crystal & case & theory & remark & result \\
\hline
diffusion of the Al vacancy along the Σ9 (221)[1-10] symmetric tilt grain boundary in CsCl-type RuAl & - & RPBE & not checked against measurements; not relaxed in its magnetic state & migration barrier along the easiest direction, referenced to bulk -0.99 eV; migration barrier in the easiest direction minus the bulk's, plus the segregation energy -2.13 eV \\
diffusion of the Al interstitial or interstitialcy along the Σ5 (001) twist grain boundary in diamond-cubic Si & q = +1 e & r2SCAN & not checked against measurements; no finite-size charge correction; not relaxed in its magnetic state & migration barrier along the easiest direction, referenced to bulk 0.34 eV \\